Calculated properties

Ir(111)-(2×2) with 0.25 ML of O in fcc sites, surface Ir atom (bonded to 9 Ir, and to Co of the adsorbate; 1.2 Å below the adsorbate-free surface's top heavy atom; one of 2 alike) beside reacted dicobalt hexacarbonyl tert-butylacetylene (split into C10H10Co2O4 (on Ir), CO (on Ir and O) and CO2 (with O from the slab, with no bond to the surface)), adsorbed at an areal density of 0.98/nm² by r²SCAN ΔSCF on r²SCAN+rVV10 geometries (remark: its lab check passed, but had no case like this; other products may be lower) => Ir 4f7/2 core-electron binding energy (CEBE) from EF on a scale anchored to one measured line 60.34 eV, Ir 4f7/2 core-level shift with respect to the substrate line -0.47 eV, initial-state contribution to the Ir 4f7/2 core-level shift relative to the substrate peak -0.47 eV, final-state contribution to the Ir 4f7/2 core-level shift relative to the substrate peak 0.00 eV